compound	space group	functional	energy of mixing from Ga2S3 and Ga2Se3 in the Cm structure [meV/atom]
Ga$_{2}$SeS$_{2}$	Cm	r2SCAN+D4	3.415